Computed values

YGa2 (I41/amd, No. 141), partner: Al(001); r2SCAN+rVV10; work of adhesion to Al(001) (r2SCAN+rVV10): 1.87 J m⁻²; Wad/W_coh with Al(001) (r²SCAN+rVV10): 0.76; interfacial energy γ with the aluminum (001) surface calculated using r2SCAN+rVV10: 0.63 J m⁻²